Simulation summary

SCAN predicts that RbK₃Na₂Li₂Te₄ (Fmm2, #42) has a theoretical band gap of 2.7 eV.